{"compound": "amorphous InGaZnO4 (cooled at 270 K/ps)", "system": "Ga atom (bonded to 4 O; to 5 O without the defect; 2.96 Å from the defect) at an O vacancy holding one H (charge -1; as H on metal; the missing O was bonded to 2 In and 1 Ga; nearest metals Zn at 1.5 Å, In at 1.9 Å, Zn at 2.1 Å, Zn at 2.6 Å and Ga at 3.0 Å)", "method": "DFT (r2SCAN)", "remark": "such values missed their lab check; a learned potential made the glass; metals trap two of the electrons, and in HSE06 such forms are almost never as stable as charge +1; includes a lasting rearrangement of the glass", "quadrupole interaction constant C_Q of the ⁷¹Ga nucleus [MHz]": 13.9, "electric-field-gradient (EFG) asymmetry η": 0.83}